DFT results

Formula & Symmetry & System & Method & Remark & Result \\
\hline
PtAl2 & Fm-3m & interstitial N & r2SCAN & not checked against measurements & formation energy above that of the most favorable N site, at the Pt-rich extreme where the formation energy of a native defect falls to zero 0.31 eV; formation energy above that of the most favorable N site, at the Al-rich extreme where the formation energy of a native defect falls to zero 1.79 eV; defect formation energy relative to the lowest-energy N site, with chemical potentials halfway between their extremes 1.05 eV \\
pair of neutral K and Nb atoms in vacuum & - & lowest electronic state found, relative to the separate atoms & scalar-relativistic PBE0 & not checked against measurements & two-body interaction energy at 1.2 Å separation 57.18 eV; two-body interaction energy at 1.3 Å separation 38.58 eV; two-body interaction energy at 1.4 Å separation 26.13 eV; two-body interaction energy at 1.5 Å separation 17.63 eV; two-body interaction energy at 1.6 Å separation 11.83 eV; two-body interaction energy at 1.8 Å separation 5.270 eV \\